DFT results

Formula; Symmetry; Case; Theory; Remark; Result
Ta2CdC; P63/mmc; -; rev-vdW-DF2; -; density of states within about 0.2 eV of the Fermi level 0.325 states/eV per atom
Rb₂PdF₆; P3̄m1; at 5 GPa; DFT-PBEsol; -; "lowest optical phonon at the zone centre (negative if imaginary) 96.82 cm⁻¹; mean electronic relative permittivity 2.788; long-wavelength refractive index (mean over directions) 1.670; birefringence (extraordinary less ordinary index) -0.048"
CaPb₂Te₃; Immm; -; GLLB-SC; -; computed band gap 2.06 eV
ZrRuCoAl; F4̄3m; -; DFT-HSE06; without LO-TO splitting; top optical phonon 299 cm-1